Within r2SCAN+rVV10, the etch step (*N)SiF3 + HCl(g) → *NH + SiClF3(g) (HCl breaking the last Si-N back bond; once the site has reacted with 2 HF) on amorphous Si3N4 with NH2 and NH surface densities of 4.3 and 4.3 nm⁻² (at the Si that starts bonded to F at 1.58, F at 1.58, F at 1.58 and N at 1.67 Å, whose 1.67 Å bond breaks, 1.16 nm² cell) (remark: its edge-sharing tetrahedra may be unusually reactive; one patch of a glass that a learned potential made; one site of one small amorphous model; the surface is metastable, as it has a lower form) is found to have a length of the newly formed N–H bond in the product of 1.01 angstrom.